LDA on r2SCAN+rVV10 geometries gives a ferroelectric o-phase (Pca21) Hf0.5Zr0.5O2 (111) layer between two grounded Ru (0001) contacts (6 cation planes thick, ordered alloy, hcp Ru strained to fit the film, abrupt single-domain model, polarization counted from cubic fluorite, with Ta in place of the metal of the electrode's first plane at its top interface, polarized away from the top interface) (remark: not checked against measurements; an electrode reconstructed) a normal component of the electric field within the film (negative if directed against the polarisation) of 4.7 MV/cm.
LDA on r2SCAN+rVV10 geometries gives a shorted capacitor of polar (Pca21) Hf0.5Zr0.5O2 (001) between Mo(110) electrodes (8 cation planes thick, ordered alloy, bcc Mo strained to fit the film, abrupt single-domain model, polarization counted from cubic fluorite, with 1/2 O added and 1/2 H added for each outermost cation at its top interface, polarized away from the top interface) (remark: not checked against measurements) a normal component of the electric field within the film (negative if directed against the polarisation) of -1.3 MV/cm.
r2SCAN+rVV10 gives the short-circuited TiN(111)/Pca2_1-Hf0.5Zr0.5O2(001)/TiN(111) heterostructure with each electrode terminated by its Ti plane (8 cation planes thick, ordered alloy, rock-salt TiN strained to fit the film, abrupt single-domain model, polarization counted from cubic fluorite, with Nb in place of all the outermost cations and 1/2 O added for each outermost cation at its top interface, polarized toward the top interface) (remark: not checked against measurements) a normal component of the electric field within the film (negative if directed against the polarisation) of 2.0 MV/cm.
PBEsol on r2SCAN+rVV10 geometries gives a ferroelectric o-phase (Pca21) Hf0.5Zr0.5O2 (001) layer between two grounded W (110) contacts (8 cation planes thick, ordered alloy, bcc W strained to fit the film, abrupt single-domain model, polarization counted from cubic fluorite, with 1/2 O removed and 1/2 N added for each outermost cation at its top interface, polarized toward the top interface) (remark: not checked against measurements) a normal component of the electric field within the film (negative if directed against the polarisation) of -1.1 MV/cm.
r2SCAN+rVV10 gives a shorted MIM structure with nitrogen-terminated TiN(111) plates and a (100)-oriented P42/nmc HfO2 dielectric (8 cation planes thick, clamped to the polar phase's lattice, pseudocubic indices, fourfold axis in the plane along the polar phase's long axis, rock-salt TiN strained to fit the film, abrupt single-domain model) (remark: not checked against measurements; an electrode reconstructed) a strength of the electric field in the film perpendicular to its plane of 0.4 MV/cm.
PBEsol on r2SCAN+rVV10 geometries predicts that a shorted parallel-plate capacitor made of (0001)-oriented WZ Al0.67Sc0.33N and (111)-oriented, titanium-terminated TiN electrodes (8 cation planes thick, ordered alloy with zigzag chains of the rarer cation, rock-salt TiN strained to fit the film, single domain, with Y in place of all the outermost cations at its top interface, polarized away from the top interface) (remark: not checked against measurements; the electrode is strained by up to 5.6%; carriers spilled into the film in r2SCAN+rVV10, so barriers and fields reflect a pinned band edge, not the interface) has a normal component of the electric field within the film (negative if directed against the polarisation) of 13.4 MV/cm.
r2SCAN+rVV10 gives (001)-oriented tetragonal P4mm PbTiO3 sandwiched between SrO-terminated SrRuO3(001) (bottom) and Au(001) (top), with the electrodes shorted (17 cation planes thick, ending in TiO2, cubic perovskite SrRuO3 and fcc Au strained to fit the film, abrupt single-domain model, polarized away from the top interface, reached by spontaneous reversal from the opposite polarity) (remark: not checked against measurements; the top electrode is strained by up to 5.7%; sensitive to the k-mesh; carriers spilled into the film in r2SCAN+rVV10, so barriers and fields reflect a pinned band edge, not the interface) a normal component of the electric field within the film (negative if directed against the polarisation) of -3.8 MV/cm.
TASK on r2SCAN+rVV10 geometries predicts that a ferroelectric o-phase (Pca21) ZrO2 (111) layer between two grounded Ru (0001) contacts (6 cation planes thick, hcp Ru strained to fit the film, abrupt single-domain model, polarization counted from cubic fluorite, with 1/2 O added for each outermost cation at its top interface, polarized toward the top interface) (remark: not checked against measurements) has a normal component of the electric field within the film (negative if directed against the polarisation) of 4.0 MV/cm.
r2SCAN+rVV10 gives an MFM capacitor at 0 V (ferroelectric: Pca21 Hf0.5Zr0.5O2 (111), both electrodes: Pt (111)) (6 cation planes thick, ordered alloy, fcc Pt strained to fit the film, abrupt single-domain model, polarization counted from cubic fluorite, with 1/2 O removed and 1/2 N added for each outermost cation at its top interface, polarized toward the top interface) (remark: not checked against measurements; an electrode reconstructed) a normal component of the electric field within the film (negative if directed against the polarisation) of -1.3 MV/cm.
LDA on r2SCAN+rVV10 geometries gives the short-circuited IrO2(100)/Pca2_1-Hf0.5Zr0.5O2(001)/IrO2(100) heterostructure with each electrode terminated by its O plane (8 cation planes thick, ordered alloy, rutile IrO2 strained to fit the film, abrupt single-domain model, polarization counted from cubic fluorite, with 1 O added for each outermost cation at its top interface, polarized away from the top interface) (remark: not checked against measurements; the film became distorted at an interface) a normal component of the electric field within the film (negative if directed against the polarisation) of -10.6 MV/cm.
RPBE on r2SCAN+rVV10 geometries predicts that a ferroelectric o-phase (Pca21) Hf0.5Zr0.5O2 (001) layer between two grounded Pd (111) contacts (8 cation planes thick, ordered alloy, fcc Pd strained to fit the film, abrupt single-domain model, polarization counted from cubic fluorite) (remark: not checked against measurements; the electrode is strained by up to 5.4%) has a normal component of the electric field within the film (negative if directed against the polarisation) of 3.6 MV/cm.
LDA on r2SCAN+rVV10 geometries predicts that a shorted capacitor of tetragonal (P4mm) PbZr0.5Ti0.5O3 (001) between TiN(001) electrodes (16 cation planes thick, ending in (Zr,Ti)O2 below and PbO above, ordered alloy, rock-salt TiN strained to fit the film, abrupt single-domain model, polarized away from the top interface) (remark: not checked against measurements; the electrode is strained by up to 5.5%; sensitive to spin; carriers spilled into the film in r2SCAN+rVV10, so barriers and fields reflect a pinned band edge, not the interface) has a normal component of the electric field within the film (negative if directed against the polarisation) of -1.1 MV/cm.
PBEsol on r2SCAN+rVV10 geometries predicts that a shorted capacitor of tetragonal (P4mm) PbTiO3 (001) on SrO-ended SrRuO3(001) and under SrO-ended SrMoO3(001) (17 cation planes thick, ending in TiO2, cubic perovskite SrRuO3 and cubic perovskite SrMoO3 strained to fit the film, abrupt single-domain model, polarized away from the top interface) (remark: not checked against measurements; carriers spilled into the film in r2SCAN+rVV10, so barriers and fields reflect a pinned band edge, not the interface) has a normal component of the electric field within the film (negative if directed against the polarisation) of -3.1 MV/cm.
r2SCAN+rVV10 gives a shorted capacitor of wurtzite ZnO (0001) between RuAl(110) electrodes (8 cation planes thick, CsCl-type RuAl strained to fit the film, abrupt single-domain model) (remark: not checked against measurements; the electrode is strained by up to 6.2%; an electrode reconstructed; carriers spilled into the film in r2SCAN+rVV10, so barriers and fields reflect a pinned band edge, not the interface) a normal component of the electric field within the film (negative if directed against the polarisation) of 6.7 MV/cm.
r2SCAN+rVV10 gives a shorted capacitor of wurtzite Zn0.67Mg0.33O (0001) between Ta-ended TaC(111) electrodes (8 cation planes thick, ordered alloy with zigzag chains of the rarer cation, rock-salt TaC strained to fit the film, single domain) (remark: not checked against measurements; an interface reacted; a band edge is near the Fermi level in r2SCAN+rVV10, so carriers may spill into the film) a normal component of the electric field within the film (negative if directed against the polarisation) of -1.7 MV/cm.
RPBE on r2SCAN+rVV10 geometries gives a shorted capacitor of tetragonal (P4mm) PbTiO3 (001) on SrO-ended SrRuO3(001) and under Ir(001) (17 cation planes thick, ending in TiO2, cubic perovskite SrRuO3 and fcc Ir strained to fit the film, abrupt single-domain model, polarized away from the top interface, reached by spontaneous reversal from the opposite polarity) (remark: not checked against measurements; carriers spilled into the film in r2SCAN+rVV10, so barriers and fields reflect a pinned band edge, not the interface) a normal component of the electric field within the film (negative if directed against the polarisation) of -2.0 MV/cm.
r2SCAN+rVV10 predicts that a shorted capacitor of polar (Pca21) Hf0.5Zr0.5O2 (001) between O-ended RuO2(100) electrodes (8 cation planes thick, ordered alloy, rutile RuO2 strained to fit the film, abrupt single-domain model, polarization counted from cubic fluorite, with 1 O removed for each outermost cation at its top interface, polarized away from the top interface) (remark: not checked against measurements; an electrode reconstructed; sensitive to spin) has a normal component of the electric field within the film (negative if directed against the polarisation) of -2.3 MV/cm.